First-principles data

Task: estimate the DFT (LDA) result for VPtSe2Te2 (Cm) (spins 120° spiral) (remark: doubtful).
Answer: energy with respect to the calculation started from parallel spins 11.14 meV per V atom